DFT results

Q: What does r2SCAN give for Ni3AgAu2In6 (R-3) (+4.5% biaxial strain in the (0001) plane)?
A: The lowest zone-center optical phonon frequency (negative if imaginary) is 55.04 cm-1.